Computed values

Compound  Functional  Remark  Thermodynamic threshold (T = 0 K) [eV]
gas-phase ion-pair formation e⁻ + HfCl3(NHtBu) → HfCl2(NHtBu)⁺ (rearranged) + Cl⁻ + e⁻  PBE0-D3(BJ)//ωB97X-D3(BJ)  not checked against measurements  8.11
the gas-phase dissociative electron attachment e⁻ + GaH2(SiMe3) → GaH(SiMe3) + H⁻  r2SCAN-D4//ωB97X-D3(BJ)  not checked against measurements  2.52